First-principles data

When Ba on Hf's site next to Sn on Hf's site in monoclinic HfO2 (P21/c) (charge -1, spin 1/2, about C1 symmetry) is calculated with DD-PBE0 on HSE06 geometries, the N↑ − N↓ summed over all Ba atoms is 0.02 electrons, the N↑ − N↓ summed over all Hf atoms is -0.02 electrons, the N↑ − N↓ summed over all O atoms is 1.00 electrons and the N↑ − N↓ summed over all Sn atoms is 0.00 electrons.

When the reactant complex of the gas-phase protolysis Al(OH)2F + H2O → Al(OH)3 + HF (singlet) is calculated with ωB97X-D3(BJ), the S − ΣS(free reactants) at 298 K, 1 bar is -135.1 J/(mol K) and the Hirshfeld charge of the first reactant fragment is -0.29 e.

When arsenic incorporated on the oxygen sublattice (As_O) in α-alumina (R-3c) (net spin 1 μB at charge +2 and 0 μB at charge +1) is calculated with DD-r2SCAN (remark: one charge is never the lowest (negative U)), the mass-weighted atomic displacement between the relaxed +2 and +1 charge states is 2.34 amu^½ Å and the largest single-atom relaxation between charge states +2 and +1 is 0.18 Å.

When the hydrogen-titanium pair (H_i–Ti_Hf) in ordered Hf0.5Zr0.5O2 (Pc) (polar orthorhombic phase, Hf and Zr in alternate (001) planes, charge -3, C1 symmetry, local vibrational mode: the 3rd highest of 3) is calculated with HSE06 at r2SCAN's lattice, the harmonic vibrational frequency is 1077 cm⁻¹.

When N on C's site next to interstitial N in 4H-SiC (P63mc) (in its lowest form at each charge) is calculated with HSE06 (remark: not checked against measurements), the relaxation volume ΔV_rel of the 0 charge state is 9.0 Å³, the rate of change of formation energy with (001) in-plane biaxial tensile strain at charge 0 is -274 meV/%, the strain sensitivity of the defect formation energy under [100] uniaxial tensile stress, signed minimum over orientations (q = 0) is -176 meV/% and the strain derivative of the defect formation energy for uniaxial stress along [100] (tensile strain positive), charge state 0, maximum over defect orientations is 26 meV/%.

We ran PBEsol on Sn3 cluster on Ir(111) (lowest form found, unreacted with the surface) (remark: the same calculation in r2SCAN+rVV10 missed its lab check) and found that its energy released per atom when isolated adatoms aggregate into the cluster (positive if exothermic) is 0.06 eV and its E_detach (one atom to an isolated adatom) is 0.07 eV.

When a single Ru adatom at a square-microfaceted A step of Ru(0001) whose edge has Co in every third site is calculated with transition-state theory on RPBE with PBEsol's prefactor (remark: the same calculation in r2SCAN+rVV10 missed its lab check on barriers; functionals disagree on its spin; the added element's arrangement is assumed), the step-down hop rate per path at 25 °C is 0.0055 s⁻¹, the step-down hop rate per path at 100 °C is 5.0 s⁻¹, the step-down hop rate per path at 250 °C is 12000 s⁻¹ and the step-down hop rate per path at 400 °C is 900000 s⁻¹.

When a surface Cu atom (bonded to 9 Cu, and to Cu of the adsorbate; level with the adsorbate-free surface's top heavy atom; one of 3 alike) beside the adsorbed product of the step Cu(acac)2 → Cu(acac)* + acac* on clean Cu(111) surface (coverage 1.14 per nm²) is calculated with r2SCAN ΔSCF on r2SCAN+rVV10 geometries (remark: its lab check passed, but had no case like this; the product may have lower forms), the Cu 2p3/2 binding energy (referenced to the Fermi level, calibrated to one measured line) is 932.63 eV, the XPS chemical shift of Cu 2p3/2 from the substrate component is -0.17 eV, the initial-state contribution to the Cu 2p3/2 core-level shift relative to the substrate peak is -0.24 eV and the ΔBE_final(Cu 2p3/2) vs. substrate peak is 0.07 eV.

When an O atom (bonded to 1 In and 2 Ga at 1.87 to 2.08 Å) in amorphous indium-gallium oxide (1:2 In:Ga) (defect-free, quenched sample 6) is calculated with r2SCAN (remark: such values missed their lab check; a learned potential made the glass), the ¹⁷O quadrupolar coupling constant C_Q is 5.60 MHz and the EFG asymmetry parameter η is 0.25.

When an O atom (neighbours Ga at 1.86 Å (which has 4 O), Ga at 1.88 Å (4 O), Zn at 2.00 Å (3 O); 3.09 Å from the defect) at an O vacancy holding one H (charge 0; as H on metal; the missing O was bonded to 1 Ga and 2 Zn; nearest metals Zn at 1.8 Å, Ga at 1.9 Å, Zn at 2.0 Å, Zn at 2.7 Å and Zn at 3.3 Å) in InGaZnO4 with an amorphous structure is calculated with r2SCAN (remark: a learned potential made the glass; it may ionize in a larger cell; this form is never the stable one in HSE06), the s-projected atomic spin population (PAW sphere) is 0.004 electrons and the spin-up minus spin-down p occupancy of the atom's PAW sphere is 0.039 electrons.

When an O atom (bonded to 1 In and 2 Ga at 1.79 to 2.04 Å) in amorphous In-Ga-Zn oxide (In:Ga:Zn = 3:2:1) (defect-free, quenched sample 7) is calculated with HSE06 on r2SCAN geometries (remark: such values missed their lab check; a learned potential made the glass), the ¹⁷O quadrupolar coupling constant C_Q is 6.25 MHz.

We ran rev-vdW-DF2 on the band of the umbrella of CH3 bonded to C (mixed with the antisymmetric deformation of CH3 bonded to C; the lower in wavenumber of 2 such; one mode per cell) at the reacting site before the step Et* → CH2=CH2* + H* (earlier: Et is adsorbed alone) on clean Mo(110) surface (1.1 nm² cell) (remark: such values missed their lab check in r2SCAN+rVV10) and found that its harmonic frequency is 1382 cm⁻¹.

When In single atom on defective free-standing 1H-WSe2 monolayer with a four-atom vacancy (1 W + 3 neighbouring Se) cut from the upper side (where it lands from above) is calculated with r2SCAN+rVV10, the shortest In–Se interatomic distance is 3.24 Å.

We ran r2SCAN on a dangling bond of Ge3≡Ge• type near the Ge(110)/GeO2 interface (0.8 Å into the Ge from interface 2, total charge 0, reaction: Ge• + H2 → Ge-H + H) (remark: one path at one site in one model; the released atom ends up bonded, not free; not checked against measurements) and found that its energy barrier from the initial state to the transition state is 1.27 eV, its reverse energy barrier is 0.88 eV and its reaction energy, ΔE is 0.40 eV.

When hexagonal TiSi2 (titanium disilicide) (P6_222) (C40 structure, in shear on (0001) along [01-10], other stresses relaxed) is calculated with r2SCAN, the shear-induced dilatation at 1.4% shear strain is 0.0 %, the shear-induced dilatation at 3.5% shear strain is 0.0 %, the shear-induced dilatation at 7% shear strain is 0.0 %, the shear-induced dilatation at 10.5% shear strain is 0.0 %, the shear-induced dilatation at 14% shear strain is -0.1 % and the shear-induced dilatation at 17.5% shear strain is -0.1 %.

When an O atom (bonded to 3 Zr at 2.06 to 2.13 Å; 3.1 Å from the defect's centre; 5.5 Å into the amorphous Hf0.5Zr0.5O2 from the interface) at interstitial H (charge -2; spin moment 1 μB; 4.5 Å into the amorphous Hf0.5Zr0.5O2 from the interface) in a stack of amorphous SiO2 capped with amorphous Hf0.5Zr0.5O2 is calculated with r2SCAN ΔSCF on HSE06 geometries (remark: atoms' shifts narrowly missed their lab check; one small model of the interface; the mean of any spin-split line; includes a wider rearrangement of the stack), the O 1s chemical shift from the average binding energy in the bulk-like region of the amorphous Hf0.5Zr0.5O2 in the absence of the defect is -0.50 eV.

We ran ωB97M-V//ωB97X-D3(BJ) on the gas-phase dissociation WCl5(SMe)⁺ (rearranged) → WCl5 + SMe⁺ (rearranged) (remark: not checked against measurements; far from the other functionals) and found that its ΔE of dissociation at 0 K is 0.63 eV.

We ran HISS on Cr on La's site in hexagonal La2O3 (P-3m1) (net spin 5 μB at charge -2 and 4 μB at charge -3) (remark: one charge is never the lowest (negative U); the spin is unsure; it has rearranged away from the named sites; such values missed their lab check) and found that its E_opt (vertical), electron photoionization to the conduction band from charge -3 is 1.38 eV.

When Si in place of an interfacial Al atom in the RuAl(110)/Ti(0001) coincidence cell (most stable site, one solute atom per 1.26 nm², matched at 10:18 surface cells, rotated by 5.3°, Ti strained by -2.2% and -4.2%) is calculated with r2SCAN (remark: an idealized interface, with no sites tried inside the Ti; a lower structure may exist; a lower, rearranged form isn't counted), the distance from the Si solute to the nearest Ru atom is 2.39 Å, the distance from the Si solute to the nearest Ti atom is 2.69 Å, the distance from the Si solute to the nearest Al atom is 2.87 Å and the volume of the Voronoi polyhedron around the Si solute is 13.0 Å³.

When the yttrium-chlorine pair (Y_Zr–Cl_O) in monoclinic zirconia (P2_1/c) (charge -1, spin 1/2, on the O site with 3 Zr at a mean 2.09 Å, about C1 symmetry, nucleus: Zr with 7 O at 2.00 to 2.34 Å, 3.29 Å from the atom with the most spin) is calculated with PBEsol on HSE06 geometries (remark: hardly checked against measurements for such a metal; much of the isotropic part may be the PAW potential's error; the isotropic part is numerically unsure by about 3 MHz; the orbital term is left out, and may be large; the isotropic part lacks core polarization), the ⁹¹Zr Fermi contact term A_iso is 3.63 MHz.

When the gas-phase protolysis W(NH2)3Cl2 + NH3 → W(NH2)4Cl + HCl is calculated with transition-state theory with Eckart tunneling on r2SCAN-D4//ωB97X-D3(BJ) (remark: the same calculation in ωB97M-V missed its lab check on rates; strong spin-orbit coupling is left out), the log10 of the high-pressure-limit rate constant (cm³ molecule⁻¹ s⁻¹) at 100 °C is -17.4, the log10 of the high-pressure-limit rate constant (cm³ molecule⁻¹ s⁻¹) at 200 °C is -15.9, the log10 of the high-pressure-limit rate constant (cm³ molecule⁻¹ s⁻¹) at 300 °C is -15.2 and the log10 of the high-pressure-limit rate constant (cm³ molecule⁻¹ s⁻¹) at 400 °C is -14.9.

We ran r2SCAN on yttrium diffusion via vacancies in hexagonal TaB2 (tantalum diboride) (P6/mmm) (on Ta's site, paired with a vacancy of Ta) and found that its net atomic charge of Y from Bader analysis, lowest-energy state is 1.50 e, its μ(Y) in the lowest-energy state is 0 Bohr magnetons, its defect relaxation volume in the ground state is 1.9 Å³, its closest Y-B contact in the lowest-energy structure is 2.48 Å and its closest Y-Ta contact in the lowest-energy structure is 3.11 Å.

We ran r2SCAN on r2SCAN+rVV10 geometries on a C atom (bonded to 3 H and N; one of 10 alike) of intact adsorbed Ta(NMe2)5 on bare GaAs (110) substrate (coverage 0.74 per nm²) and found that its ground-state q_Bader(C) is 0.44 e, its atoms-in-molecules (AIM) charge on C with the core vacancy present and its charge counted is -0.76 e, its core-hole-induced increase in the adsorbate's Bader electron count (overestimates CT) is 0.16 and its CLS_max − CLS_min for C 1s over like atoms (initial state) is 0.58 eV.

When P on Si's site near Si on Ni's site in cubic NiSi2 (nickel disilicide) (Fm-3m) is calculated with RPBE + defect scattering theory (remark: not checked against measurements; the real crystal may never be dilute in its defects), the dilute-limit defect resistivity per at.% is 19.5 μΩ cm per at.%.

When a C atom (in C5H13O2Si; bonded to 3 H and O; one of 2 alike) of reacted Si(nPr)(OMe)3 (split into C5H13O2Si (on W) and CH3O (on W)) on clean W(110) surface (coverage 0.67 per nm²) is calculated with PBEsol ΔSCF on r2SCAN+rVV10 geometries (remark: not checked against measurements; other products may be lower), the core-level C 1s binding-energy shift (relative to C bonded to 3 H and O in gaseous Si(nPr)(OMe)3, a mean over 3 such atoms, after adding the adsorbate-free surface's work function) is -0.93 eV.

When iron incorporated on the lead sublattice (Fe_Pb) in tetragonal perovskite lead titanate is calculated with HSE06 (remark: this method missed its lab check), the highest stable defect charge state is 1 e.

We ran ωB97M-V/SMD//B3LYP-D4 on the aqueous cleavage of the Si-N bond of SiF3-NHCH3 (a cluster model of SiCN) by F⁻ (3 further explicit waters, etchant at 1 mol/L, associative path) (remark: this method missed its lab check) and found that its G(reactant complex) − G(separated reactants) at 25 °C is 25.4 kJ/mol, its ΔG for forming the first intermediate, an adduct, from the separate reactants at 25 °C is -26.4 kJ/mol, its ΔG of the second intermediate vs. separated reactants (adduct, 25 °C) is 12.0 kJ/mol, its relative Gibbs energy of intermediate 3 (adduct, 25 °C, separated reactants = 0) is -80.4 kJ/mol, its free energy of the Si–N bond-breaking transition state TS4 relative to the isolated reactants at 25 °C is -36.7 kJ/mol and its ΔG(separated reactants → product complex) at 25 °C is -74.8 kJ/mol.

We ran PBE0-D3(BJ)/SMD//B3LYP-D4 on GeH(OH)2–SiH3 + H2O (aqueous Ge–Si cleavage assisted by NH3, SiGe cluster model) (3 further explicit waters, etchant at 1 mol/L, associative path) (remark: this method missed its lab check; in ωB97M-V/SMD it lies below a neighboring minimum, so is no barrier from that side) and found that its Gibbs energy of activation for TS1 measured from the separated reactants (Ge-O formation and H transfer, 25 °C) is 43.2 kJ/mol.

We ran r2SCAN on C migration by the interstitial mechanism in Ta2N (P-31m) (at rest C takes a site of N and pushes that atom out, at the highest saddle for diffusion within the (001) plane, C next to 4 Ta) and found that its vibrational quantum of C for the lower of two modes orthogonal to the reaction coordinate (rigid host) is 48 meV and its energy ħω of the higher of the two C modes transverse to the diffusion path (frozen lattice) is 124 meV.

When HCOO adsorbed on the MeCp-precovered Rh(211) surface (1.7 MeCp/nm²) (1.78 nm² cell) is calculated with optB88-vdW//rev-vdW-DF2 (remark: the same calculation in rev-vdW-DF2 missed its lab check on clean surfaces; the layer has a lower arrangement that the search missed), the formation energy referenced to gas-phase H2O, CH4 and H2 is 0.40 eV.

When the fluorine-zinc pair (F_i–Zn_Ga) in wurtzite gallium nitride (in its lowest form at each charge) is calculated with r2SCAN (remark: the pair may not be bound; not checked against measurements), the lowest principal elastic dipole moment at charge -2 and EF = Ev (positive sign: defect expands the lattice) is 10.8 eV, the elastic dipole P_mid (intermediate eigenvalue, positive for outward expansion of the crystal), charge -2, EF = VBM is 12.0 eV and the P1 in the -2 charge state for EF = Ev (elastic dipole principal values ordered P1 ≥ P2 ≥ P3, positive for dilatation of the crystal) is 16.2 eV.

When a Cl atom (bonded to H and 3 F) of intact adsorbed ClF3 on dimerized (100) face of Si0.5Ge0.5, each dimer carrying OH on its silicon atom and H on its germanium atom, with the OH groups zigzagging from side to side along the row (coverage 0.82 per nm²) is calculated with r2SCAN on r2SCAN+rVV10 geometries (remark: one random arrangement of the alloy; at best metastable, as a reacted form is lower; less sure, as electrons probably drifted into a level that the hole pulls down), the atoms-in-molecules (AIM) charge on Cl with the core vacancy present and its charge counted is 0.90 e and the core-hole-induced increase in the adsorbate's Bader electron count (overestimates CT) is 0.62.